First-principles data

InCrS3 (space group Cmc21), sheet, 2 layers / HSE12s / net magnetization 0.60 μB per atom
LaTaO4 (space group Cmc21) / DFT (r2SCAN) / calculated maximum gap around the Fermi energy 3.885 eV / calculated energy gap between occupied and unoccupied states 3.885 eV
Ta₇Ir (space group Pm-3, #200) / DFT (r2SCAN) / N(E) within ~0.4 eV of EF 0.804 states/eV per atom
Sr₁₄CaMg (space group P4/mmm, #123), neutral Sr vacancy defect (site 4 of 5), 32-atom supercell, elemental reference states / DFT-PBEsol / formation energy 1.13 eV
OsO2Cl2 (space group I4/mmm), sheet, 3 layers / PBEsol+SOC (remark: doubtful) / N(E) within ~0.2 eV of EF 0.864 states/eV per atom / largest atomic spin magnetic moment 0.056 μB
chalcopyrite MgSiP₂ (space group I-42d, #122), Si-site Mo, 1 of 16 replaced / r2SCAN+rVV10 / net magnetic moment of the simulation cell (spin only) 2 μB / largest atomic spin magnetic moment 1.081 μB
FrSnTe₃ (space group P-1, #2) / r2SCAN+D3(BJ)-ATM / volume 43.9 Å^3/atom
AlB2-type NbB2 (space group P6/mmm), In substituting for Nb, 1 in 8 / TM / energy of substitution 5.36 eV
Ge3O4 (space group P42/mbc) / MACE-MPA-0 (machine-learned potential) / enthalpy of formation -1.52 eV/atom
PbO2 (space group Pnma), (001) surface, 5.6 Å film / DFT-PBEsol / electron affinity χ 7.17 eV
Ru₄Ir₅ (space group I4/mmm, #139), (110) face, thickness t = 11.4 Å / hybrid DFT (HSE06) / work function φ 5.46 eV
wurtzite GaN, Ga-site Sb, 1 of 18 replaced / PET-OMat-S (machine-learned potential) / energy of substitution 4.19 eV
TaVO5 (space group Pnma), Br substituting for O (site 1 of 4), 1 in 20 / r2SCAN+D3(BJ) / energy of substitution 3.11 eV
AcZnAsO (space group P4/nmm, #129) / hybrid DFT (HSE06) / unit cell dimension a 4.183 Å / lattice parameter c 9.336 Å / mass per unit volume 7.794 g/cc / average nearest-neighbour interatomic distance 2.518 Å / min. internuclear distance 2.454 Å
NbCr (space group Pm-3m), neutral Cr-on-Nb antisite, 32-atom cell, Cr-rich / DFT (r2SCAN) / formation energy 1.06 eV
FePO₄ (space group P-1, #2), neutral H at an interstitial site, 36 atoms per supercell / DFT-PBEsol (remark: doubtful) / net magnetic moment of the simulation cell (spin only) 0.009 μB / largest atomic spin magnetic moment 3.755 μB